DFT results

crystal	symmetry	case	theory	remark	result
monoclinic HfO₂(010) with tungsten(110) top and bottom electrodes	-	W atom (bonded to 10 W at 2.65 to 3.15 Å and 1 Hf at 3.15 Å; 3.8 Å from the defect's centre; in the electrode's outer plane) at N on O's site (1.5 Å outside the electrode's outer plane) in a stack	r2SCAN ΔSCF	atoms' shifts narrowly missed their lab check; one small model of the interface; atoms move off their sites	W 4f binding energy shift with respect to the same atom without the defect -0.51 eV
amorphous HfO2 on monolayer WSe2	-	W atom (bonded to 5 Se at 2.47 to 2.52 Å; 2.9 Å from the defect's centre; 3.0 Å into the monolayer WSe2 from the other interface) at a Se vacancy with added 2 F (charge -1; spin moment 1 μB; 1.3 Å into the monolayer WSe2 from the interface) in a stack	r2SCAN ΔSCF on HSE06+D3(BJ) geometries	atoms' shifts narrowly missed their lab check; one small model of the interface; the mean of any spin-split line	chemical shift of the W 4f line relative to its mean in defect-free monolayer WSe₂ -0.42 eV
monoclinic HfO2	P21/c	La on Hf's site next to W on Hf's site, charge +1, atom: W with 7 O at 1.86 to 2.24 Å, part of the defect	HSE06 ΔSCF on r2SCAN geometries	such values missed their lab check, which had only other elements	W 4f core-level binding energy shift relative to substitutional W on the Hf site in charge state +2 -0.36 eV
2H-WSe₂	-	Hᵢ–Re_W complex, 2H polytype, at the measured lattice, charge 0, atom: W with 1 H at 1.81 Å and 6 Se at 2.52 to 2.58 Å, 1.8 Å from the defect	PBEsol ΔSCF on r2SCAN geometries	such values missed their lab check, which had only other elements	ΔBE(W 4f) vs. defect-free bulk 0.13 eV
W(110)/a-SiO₂/W(110) (+1.8 O/nm²)	-	W atom (bonded to 2 O at 2.10 to 2.18 Å and 8 W at 2.66 to 3.21 Å; bonded to the added O; in the electrode's outer plane) at interstitial O (1.2 Å outside the electrode's outer plane) in a stack	LAK ΔSCF on r2SCAN geometries	atoms' shifts narrowly missed their lab check; one small model of the interface; the stack has a lower, rebuilt form	W 4f binding energy shift with respect to the same atom without the defect 0.40 eV